Computed values

## ethyl mercaptan adsorbed on the clean (110) surface of molybdenum, intact molecule, surface coverage 0.89 nm^-2
vdW-DF2 results
remark: at best metastable, as a reacted form is lower in r2SCAN+rVV10
minimum S-Mo distance between adsorbate S and surface Mo: 2.54 angstrom